Computed values

When Mg$_2$CoTa$_2$O$_8$ [C2/c, No. 15] is calculated with r2SCAN meta-GGA, the shear modulus μ is 69 GPa and the Young's modulus E is 182 GPa.

We ran r2SCAN+U on Li$_4$Ni$_3$Fe(PO$_4$)$_4$ [Pm, No. 6] and found that its shear modulus μ is 63 GPa and its Young's modulus E is 158 GPa.

When Mn$_7$Si$_3$O$_{14}$ [P2$_1$, No. 4] is calculated with r2SCAN meta-GGA, the shear modulus μ is 47 GPa and the Young's modulus E is 125 GPa.

When CaMg$_4$Ir [Pmma, No. 51] is calculated with r2SCAN meta-GGA, the shear modulus μ is 25 GPa and the Young's modulus E is 64 GPa.

We ran r2SCAN meta-GGA on Al2O3 [Pna21] and found that its shear modulus μ is 117 GPa and its Young's modulus E is 298 GPa. Measurements on Al2O3 (corundum, R-3c) find a shear modulus of 162 GPa. Measurements on Al2O3 (phase not stated) find a Young's modulus of 370 GPa (>99.8% purity).

When La$_4$Sn$_2$O [I4/mmm, No. 139] is calculated with r2SCAN meta-GGA, the shear modulus μ is 30 GPa and the Young's modulus E is 79 GPa.

When Fe$_5$Ir$_4$ [I4/mmm, No. 139] is calculated with r2SCAN meta-GGA, the shear modulus μ is 96 GPa and the Young's modulus E is 252 GPa.

We ran r2SCAN meta-GGA on TmTa$_3$C$_4$ [Cmmm, No. 65] and found that its shear modulus μ is 213 GPa and its Young's modulus E is 512 GPa.